C1 Si1 (space group No. 186), O interstitial at the C-core 90° basal Shockley partial dislocation, 4H polytype, Burgers vector 1/3⟨1-100⟩, line along ⟨11-20⟩, glide plane (0001), core structure: glide set, with the double-period reconstruction, one defect per 12.3 Å of line | HSE06 on r2SCAN geometries (remark: the same calculation in r2SCAN missed its lab check in Si; the core shifts or is rebuilt, so it depends on the defects' spacing) | dislocation binding energy for a Fermi level 0.49 eV above the valence band maximum, positive if attractive 5.90 eV | dislocation binding energy for a Fermi level 2.91 eV above the valence band maximum, positive if attractive 2.89 eV